DFT results

## Cs₅BC₅ (C222₁)
r2SCAN+rVV10 results
formation energy: -0.06 eV per atom

## Cs₅Nb₁₂O₃₂ (Cm)
r2SCAN results
formation energy: -2.82 eV per atom